UGe3(111) surface (space group Pm-3m), 9.6 Å film; PBEsol+SOC; surface energy σ 1.36 J m-2
LaNiCu2 (space group R3m), (11-20) surface, 8.2 Å film; r²SCAN+rVV10; electronic density of states near the Fermi level (within about 0.2 eV) 0.615 states/eV per atom
Pd7Al3(110) surface (space group C2/m), 3.9 Å film; MACE-MPA-0 (machine-learned potential); surface energy σ 1.52 J m-2
La3IrSn3Ge2 (space group P-62m); mBEEF (remark: doubtful: it includes the strain energy of another functional's geometry); ΔHf -0.77 eV atom⁻¹